Simulation summary

[r2SCAN+rVV10] rhombohedral Sr6Nb7O21 (No. 148): rigidity modulus = 101 GPa, Young's modulus = 260 GPa
[DFT-r2SCAN] orthorhombic Rb3Li2Sn9 (No. 71): rigidity modulus = 15 GPa, Young's modulus = 38 GPa
[DFT-r2SCAN] Ca2RhAl3 (P63/mmc): rigidity modulus = 52 GPa, Young's modulus = 127 GPa
[DFT-r2SCAN] orthorhombic TiSn3O8 (No. 71): rigidity modulus = 101 GPa, Young's modulus = 263 GPa